HSE06 predicts that the (110) surface of Cd2Mn3O8 (space group C2/m) (5.0 Å film) (remark: not the ground state) has an electron affinity of 4.24 eV.

PBEsol predicts that Zn2AlIn2MnS8 (space group C2/m) has a total magnetic moment per atom of 0.29 Bohr magnetons per atom.

r2SCAN predicts that La2FeZnO6 (space group R-3) has a mean density of states in a window of roughly ±0.4 eV centred on EF of 0.150 states/eV per atom, a spin polarisation of the electronic states near the Fermi level of 96.69 % and a highest spin moment of any atom of 3.442 μB.

HSE06 gives a (100)-oriented film of TiTaSi (thickness t ≈ 11 Å (ordered-cell indices), Hf substitution at the outermost Ti sites) a mean density of states in a window of roughly ±0.2 eV centred on EF of 0.530 states/eV per atom.

r2SCAN+D3(BJ)-ATM gives double perovskite Ca2ScOsO6(010) (8.4 Å thick film) (remark: not the ground state) a total magnetic moment per atom of 0.30 Bohr magnetons per atom.

WC predicts that the (110) surface of NbW2Mo (space group F-43m) (9.0 Å film) (remark: doubtful: it includes the strain energy of another functional's geometry) has an E_surf of 3.31 J/m2.

r2SCAN gives Se on the N site (next to 1 In and 5 Sc) in Sc2InN3 (space group P4/mmm) (1 out of 24) an energy of substitution of 3.00 eV.

r2SCAN+rVV10 gives the (111) surface of Mg2Si (space group Fm-3m) (3.7 Å film) an E_surf of 0.80 J/m2.

r2SCAN+SOC predicts that LaPt4Zn6 (space group P-6m2) has a mean density of states in a window of roughly ±0.4 eV centred on EF of 0.343 states/eV per atom.

r2SCAN gives Mo on the W site (site 1 of 2) in Mn3WO6 (space group R-3) (1 out of 4) (remark: not the ground state) a unit cell dimension a of 8.857 angstrom, a cell parameter along the c axis of 10.41 angstrom, a mean dopant-site bond length (CN = 6) of 1.939 angstrom and a ΔV/V (per-atom volumes) of -0.539 %.

PBEsol predicts that Sc2Rh3Ga(10-10) (space group P-3m1) (11.4 Å thick film) has a mean density of states in a window of roughly ±0.2 eV centred on EF of 0.458 states/eV per atom.

PBEsol predicts that a neutral Pd-on-Cu antisite defect (site 2 of 2) in Cu2PdSn (space group Pmn21) (cell size N_atoms = 32) has a mean density of states in a window of roughly ±0.4 eV centred on EF of 0.361 states/eV per atom.

r2SCAN gives Sb on the Se site (next to 4 Hg) in Mg3Hg2Se5 (space group I-4m2) (1 out of 25) a unit cell dimension a of 4.276 angstrom, a cell parameter along the c axis of 30.36 angstrom, a mean dopant-site bond length (CN = 4) of 2.703 angstrom and a ΔV/V (per-atom volumes) of 0.696 %.

r2SCAN+rVV10 predicts that Mg3Ni4P4 (space group C2/m) has a mean density of states in a window of roughly ±0.4 eV centred on EF of 0.398 states/eV per atom.

r2SCAN gives Al4As3P (space group Pm-3m) an E_f of -0.28 eV per atom.

HSE06 predicts that Hf2ZnC(11-20) (space group R-3m) (9.7 Å thick film) has a calculated electronic band gap of 0.00 eV.